DFT results

compound; system; functional; remark; result
OH adsorbed on bare anatase TiO2(101); coverage 0.86 per nm², intact; r2SCAN+rVV10; -; "deformation energy of the surface 0.20 eV; adsorbate distortion energy 0.00 eV; adsorbate-surface interaction energy E_int at the adsorbed geometry -1.12 eV; Ec^nl contribution to E_ads -0.11 eV; change in vibrational zero-point energy (ZPE) due to adsorption 0.11 eV; harmonic wavenumber of the highest-frequency adsorbate mode 3707 cm-1"
dried a-SiO2 substrate with strained Si exposed at the surface and free OH at 1.4 groups/nm²; RuO4 adsorbed, 1.45 nm² periodic slab model; HSE06-D3(BJ)//r2SCAN+rVV10; "not checked against measurements; one patch of a glass that a learned potential made; the slab has a lower form"; adsorption energy of the intact molecule, negative when bound -0.73 eV